PBEsol on rescaled r2SCAN geometries (VASP) predicts that Se replacing P at the coherent twin interface with (111) twin plane in cubic BP (boron phosphide) in #216 (rotational twin, q = +1, referenced to the corresponding bulk site on the polar fault's low-energy side) (remark: not checked against measurements; uncertain by about 0.005 eV from the potential step across the fault) has a relative energy of the site with local hexagonal stacking 1.0 Å from the fault midplane on the cation-face side of 0.013 eV, a relative energy of the site in a cubic-stacked layer 1.6 Å from the fault centre towards the anion-terminated face of 0.017 eV and a relative energy of the site in a cubic-stacked layer 4.3 Å from the fault centre towards the anion-terminated face of -0.004 eV.

r2SCAN-D4//PBE0-D3(BJ) gives the gas-phase reaction Ag(OEt) → AgH + MeCHO (remark: not checked against measurements) an enthalpy of activation, ΔH‡, at T = 298 K for one step of 106.5 kJ mol⁻¹.

optB88-vdW//rev-vdW-DF2 predicts that the reaction CH3NH2* → CH2NH2* + H* on Si-terminated ZrSi2(021) (axes c < a < b) (remark: the same calculation in rev-vdW-DF2 missed its lab check) has an activation barrier relative to the adsorbed reactant of 1.28 eV and a TS energy vs. gas-phase reactant of 0.18 eV.

rev-vdW-DF2 gives CH2CH2CH2C(a) → CHCH2CH2C(a) + H(a) on the Ru(0001) facet (remark: not checked against measurements) a ΔEr (each adsorbed species calculated separately) of -0.23 eV.